First-principles data

Crystal	Case	Theory	Result
Ag–La pair (neutral atoms, isolated)	lowest electronic state found, spin-unrestricted	scalar-relativistic r²SCAN	total spin squared ⟨S²⟩ at an interatomic distance of 0.8 Å 6.01; total spin squared ⟨S²⟩ at an interatomic distance of 0.9 Å 2.02; total spin squared ⟨S²⟩ at an interatomic distance of 1 Å 2.02; total spin squared ⟨S²⟩ at an interatomic distance of 1.1 Å 2.03; total spin squared ⟨S²⟩ at an interatomic distance of 1.2 Å 2.03; total spin squared ⟨S²⟩ at an interatomic distance of 1.3 Å 2.03
Cs–Lu pair (neutral atoms, isolated)	lowest electronic state found, spin-unrestricted	scalar-relativistic r²SCAN	total spin squared ⟨S²⟩ at an interatomic distance of 1.5 Å 1.01; total spin squared ⟨S²⟩ at an interatomic distance of 1.6 Å 1.01; total spin squared ⟨S²⟩ at an interatomic distance of 1.8 Å 2.01; total spin squared ⟨S²⟩ at an interatomic distance of 2 Å 2.05; total spin squared ⟨S²⟩ at an interatomic distance of 2.2 Å 2.03; total spin squared ⟨S²⟩ at an interatomic distance of 2.4 Å 2.03
an isolated pair of neutral In and Au atoms	lowest electronic state found, spin-unrestricted	scalar-relativistic r²SCAN	total spin squared ⟨S²⟩ at an interatomic distance of 0.9 Å 2.01; total spin squared ⟨S²⟩ at an interatomic distance of 1 Å 2.01; total spin squared ⟨S²⟩ at an interatomic distance of 1.1 Å 2.01; total spin squared ⟨S²⟩ at an interatomic distance of 1.2 Å 2.01; total spin squared ⟨S²⟩ at an interatomic distance of 1.3 Å 2.02; total spin squared ⟨S²⟩ at an interatomic distance of 1.4 Å 2.01
Li–Be pair (neutral atoms, isolated)	lowest electronic state found, spin-unrestricted	scalar-relativistic r²SCAN	total spin squared ⟨S²⟩ at an interatomic distance of 2 Å 0.77; total spin squared ⟨S²⟩ at an interatomic distance of 2.2 Å 0.77
K–Sn pair (neutral atoms, isolated)	lowest electronic state found, spin-unrestricted	scalar-relativistic r²SCAN	total spin squared ⟨S²⟩ at an interatomic distance of 0.25 Å 0.75; total spin squared ⟨S²⟩ at an interatomic distance of 0.3 Å 0.75; total spin squared ⟨S²⟩ at an interatomic distance of 0.35 Å 0.75; total spin squared ⟨S²⟩ at an interatomic distance of 0.4 Å 0.75; total spin squared ⟨S²⟩ at an interatomic distance of 0.45 Å 0.76; total spin squared ⟨S²⟩ at an interatomic distance of 0.5 Å 3.76
Ar–Cr pair (neutral atoms, isolated)	lowest electronic state found, spin-unrestricted	scalar-relativistic r²SCAN	total spin squared ⟨S²⟩ at an interatomic distance of 0.5 Å 0.00; total spin squared ⟨S²⟩ at an interatomic distance of 0.6 Å 0.00; total spin squared ⟨S²⟩ at an interatomic distance of 0.7 Å 2.01; total spin squared ⟨S²⟩ at an interatomic distance of 0.8 Å 2.01; total spin squared ⟨S²⟩ at an interatomic distance of 0.9 Å 2.01; total spin squared ⟨S²⟩ at an interatomic distance of 1 Å 6.00
Br–Zr pair (neutral atoms, isolated)	lowest electronic state found, spin-unrestricted	scalar-relativistic r²SCAN	total spin squared ⟨S²⟩ at an interatomic distance of 0.3 Å 0.75; total spin squared ⟨S²⟩ at an interatomic distance of 0.35 Å 0.75; total spin squared ⟨S²⟩ at an interatomic distance of 0.4 Å 0.75; total spin squared ⟨S²⟩ at an interatomic distance of 0.45 Å 3.75; total spin squared ⟨S²⟩ at an interatomic distance of 0.5 Å 0.75; total spin squared ⟨S²⟩ at an interatomic distance of 0.6 Å 0.75
Br–Tl pair (neutral atoms, isolated)	lowest electronic state found, spin-unrestricted	scalar-relativistic r²SCAN	total spin squared ⟨S²⟩ at an interatomic distance of 0.35 Å 0.00; total spin squared ⟨S²⟩ at an interatomic distance of 0.4 Å 6.01; total spin squared ⟨S²⟩ at an interatomic distance of 0.45 Å 1.02; total spin squared ⟨S²⟩ at an interatomic distance of 0.5 Å 1.01; total spin squared ⟨S²⟩ at an interatomic distance of 0.6 Å 2.05; total spin squared ⟨S²⟩ at an interatomic distance of 0.7 Å 2.01
an isolated pair of neutral Mo and Tl atoms	lowest electronic state found, spin-unrestricted	scalar-relativistic r²SCAN	total spin squared ⟨S²⟩ at an interatomic distance of 0.4 Å 3.76; total spin squared ⟨S²⟩ at an interatomic distance of 0.45 Å 8.75; total spin squared ⟨S²⟩ at an interatomic distance of 0.5 Å 0.76; total spin squared ⟨S²⟩ at an interatomic distance of 0.6 Å 0.77; total spin squared ⟨S²⟩ at an interatomic distance of 0.7 Å 0.76; total spin squared ⟨S²⟩ at an interatomic distance of 0.8 Å 0.77
Fe–Re pair (neutral atoms, isolated)	lowest electronic state found, spin-unrestricted	scalar-relativistic r²SCAN	total spin squared ⟨S²⟩ at an interatomic distance of 0.3 Å 3.76; total spin squared ⟨S²⟩ at an interatomic distance of 0.35 Å 3.76; total spin squared ⟨S²⟩ at an interatomic distance of 0.4 Å 0.75; total spin squared ⟨S²⟩ at an interatomic distance of 0.45 Å 0.75; total spin squared ⟨S²⟩ at an interatomic distance of 0.5 Å 3.77; total spin squared ⟨S²⟩ at an interatomic distance of 0.6 Å 8.75
Ti–I pair (neutral atoms, isolated)	lowest electronic state found, spin-unrestricted	scalar-relativistic r²SCAN	total spin squared ⟨S²⟩ at an interatomic distance of 0.6 Å 0.76; total spin squared ⟨S²⟩ at an interatomic distance of 0.7 Å 0.75; total spin squared ⟨S²⟩ at an interatomic distance of 0.8 Å 0.75; total spin squared ⟨S²⟩ at an interatomic distance of 0.9 Å 0.76; total spin squared ⟨S²⟩ at an interatomic distance of 1 Å 3.76; total spin squared ⟨S²⟩ at an interatomic distance of 1.1 Å 8.77
He–W pair (neutral atoms, isolated)	lowest electronic state found, spin-unrestricted	scalar-relativistic r²SCAN	total spin squared ⟨S²⟩ at an interatomic distance of 2.4 Å 12; total spin squared ⟨S²⟩ at an interatomic distance of 2.6 Å 12; total spin squared ⟨S²⟩ at an interatomic distance of 2.8 Å 12; total spin squared ⟨S²⟩ at an interatomic distance of 3 Å 12